DFT results

## AuSnIrS3(001) surface [Cmcm], outermost layer S, subsurface Ir
r2SCAN results
work function: 5.59 eV

## La2CoIrO6(11-3) surface [P2_1/c], outermost layer O, subsurface 3 O
r2SCAN results
work function: 4.38 eV

## V3SiC(100) surface [Pnma], outermost layer V (out of VC), subsurface V, C (out of VC) and Si
r2SCAN results
work function: 4.07 eV

## Ni7Ge4 [Imm2], (141) surface, ending in NiGe2 over 4 Ni
r2SCAN results
work function: 4.77 eV

## Zr2Ni2In [P4/mbm], (110) surface, ending in half a plane of In over Zr
r2SCAN results
work function: 4.12 eV

## Mn3Nb(PO4)6(10-11) surface [R3], outermost layer O (out of 3 O), subsurface Mn, P (out of PO) and O
r2SCAN results
remark: The work function lies outside the usual range, so it may be wrong
work function: 6.81 eV

## PrRhGe3(001) surface [I4mm], outermost layer Rh, subsurface 2 Ge
r2SCAN results
work function: 4.57 eV

## GdCd2(0001) surface [P6/mmm], outermost layer 2 Cd, subsurface Gd
r2SCAN results
work function: 4.04 eV

## BaPtSn3(001) surface [I4mm], outermost layer Ba, subsurface Sn
r2SCAN results
work function: 2.12 eV

## Y7Ru2Te2(001) surface [Imm2], outermost layer Te, subsurface Y2Te
r2SCAN results
work function: 3.69 eV

## NiPtSi2 [P21/m], (100) surface, ending in half a plane of Si over 2 Pt
r2SCAN results
work function: 5.03 eV

## hcp zinc(10-11) surface, outermost layer Zn, subsurface Zn
r2SCAN results
work function: 4.37 eV
experiment: Zn (P63/mmc): work function = 4.2 eV (photoelectric emission)

## ZrS [I41md], (101) surface, ending in half a plane of S over S and Zr
r2SCAN results
work function: 4.87 eV

## cubic Laves phase MgCu2(110) surface, outermost layer Cu, subsurface MgCu
r2SCAN results
work function: 4.07 eV

## YNiAl4Ge2(10-14) surface [R-3m], outermost layer Al, subsurface Al and Ge
r2SCAN results
work function: 4.12 eV

## Heusler Rh2CuSn(100) surface, outermost layer CuSn, subsurface 2 Rh
r2SCAN results
work function: 3.89 eV

## La4NiSn8 [Pmm2], (100) surface, ending in La2Sn4 over La2NiSn4
r2SCAN results
work function: 3.50 eV

## Mg5Pd2(10-10) surface [P6_3/mmc], outermost layer Mg, subsurface 2 Pd
r2SCAN results
work function: 3.85 eV

## BaAg2BiP(112) surface [P4/nmm], outermost layer P, subsurface Ag
r2SCAN+rVV10 results
work function: 3.83 eV

## Y6Ir2O(10-1) surface [P2_1/c], outermost layer 2 Y, subsurface Y
r2SCAN results
work function: 2.76 eV

## La3RuSi3(20-1) surface [C2/m], outermost layer La, subsurface La and La
r2SCAN results
work function: 2.20 eV

## Mg5Ta3N8(10-11) surface [R-3m], outermost layer a half-occupied layer of Mg2Ta2, subsurface 4 N
r2SCAN results
work function: 4.04 eV

## Ni2MnAl [Fm-3m], (111) surface, ending in Mn over Ni
r2SCAN results
work function: 3.75 eV

## Zr3Zn3C(100) surface [Fd-3m], outermost layer 4 Zr, subsurface Zr
r2SCAN results
work function: 3.55 eV

## Sr3Mg4In4 [Immm], (100) surface, ending in Sr3Mg4In4 over Sr3Mg4In4
r2SCAN results
work function: 3.49 eV

## Sc5AsTe5(20-1) surface [C2/m], outermost layer Sc3AsTe2, subsurface Sc
r2SCAN+rVV10 results
work function: 3.59 eV

## Ti13S24(113) surface [P-1], outermost layer TiS2 (out of Ti7S12), subsurface Ti3S5 (out of Ti6S12), Ti6S10 (out of Ti7S12) and Ti6S12
r2SCAN results
work function: 4.89 eV

## Mg4RhCu(101) surface [I422], outermost layer Mg, subsurface Cu
r2SCAN results
work function: 3.64 eV

## Tb4FeGa12 [Im-3m], (111) surface, ending in 3 Ga over Tb4Ga6
r2SCAN results
work function: 4.14 eV

## GdB2 [P6/mmm], (10-10) surface, ending in Gd over B
r2SCAN results
work function: 2.93 eV

## SrIr4B4(110) surface [P4_2/n], outermost layer a half-occupied layer of Sr, subsurface B
r2SCAN results
work function: 2.59 eV

## Fe3B2(100) surface [P4/mbm], outermost layer Fe, subsurface B
r2SCAN results
work function: 4.69 eV